a mean-field microkinetic model on optB88-vdW//rev-vdW-DF2 (worse than guessing on published processes) run on thermal ALD of Mo on Mo(321) from MoO2(acac)2, then H2, doses: 10 Pa for 2 s then 100 Pa for 10 s, with 5 s purges, acac: acetylacetonate (remark: this model missed its lab check; every site acts as a step edge in the model; the precursor already loosens a ligand as it lands; the model has no sink for the precursor's carbon, so any that stays limits growth; saturation is unsure, as dense layers rebuild the surface; no growth of Mo, with solid MoC favoured; that may be false, as this functional puts deposition too far uphill; not yet steady) finished: net Mo growth per cycle (300 °C) = 0.00 atoms/nm²
a mean-field microkinetic model on RPBE//rev-vdW-DF2 (worse than guessing on published processes) run on thermal ALD of MoSi2 on Si-terminated hexagonal MoSi2(10-11) from MoH2Cp2, then SiHCl3, then H2, doses: 10 Pa for 2 s then 100 Pa for 10 s then 100 Pa for 10 s, with 5 s purges (remark: this model missed its lab check; growth from the precursor alone may be false; the model has no sink for the precursor's carbon, so any that stays limits growth; some by-products' volatility is assumed; no growth of MoSi2; that may be false, as this functional puts deposition too far uphill) finished: net Mo growth per cycle (100 °C) = 0.00 atoms/nm², net Si growth per cycle (100 °C) = 0.00 atoms/nm², net Mo growth per cycle (200 °C) = 0.00 atoms/nm², net Si growth per cycle (200 °C) = 0.00 atoms/nm², net Mo growth per cycle (300 °C) = 0.00 atoms/nm², net Si growth per cycle (300 °C) = 0.00 atoms/nm²
a mean-field microkinetic model on r²SCAN+rVV10//rev-vdW-DF2 (worse than guessing on published processes) run on thermal ALD of Mo2N on Mo/N-terminated β-Mo2N(001) from MoF5, then NH3, doses: 10 Pa for 2 s then 100 Pa for 10 s, with 5 s purges (remark: this model missed its lab check; the model lacks some of a nitride's states, so a lack of growth may be false; growth from the precursor alone may be false; saturation is unsure, as dense layers rebuild the surface; no growth of Mo2N; that may be false, as this functional puts deposition too far uphill) finished: net Mo growth per cycle (100 °C) = 0.00 atoms/nm², net N growth per cycle (100 °C) = 0.00 atoms/nm², net Mo growth per cycle (200 °C) = 0.00 atoms/nm², net N growth per cycle (200 °C) = 0.00 atoms/nm², net Mo growth per cycle (400 °C) = 0.00 atoms/nm², net N growth per cycle (400 °C) = 0.00 atoms/nm²
a mean-field microkinetic model on optB88-vdW//rev-vdW-DF2 (worse than guessing on published processes) run on thermal ALD of Mo5Si3 on Si-terminated Mo5Si3(110) from MoF5, then SiH3N(CH3)2, doses: 10 Pa for 2 s then 100 Pa for 10 s, with 5 s purges (remark: this model missed its lab check; growth from the precursor alone may be false; some by-products' volatility is assumed; saturation is unsure, as dense layers rebuild the surface; self-limited growth, off the film's composition, with solid C favoured; the amount may depend on the film's assumed reach) finished: net Mo growth per cycle (400 °C) = 0.80 atoms/nm², net Si growth per cycle (400 °C) = 1.6 atoms/nm²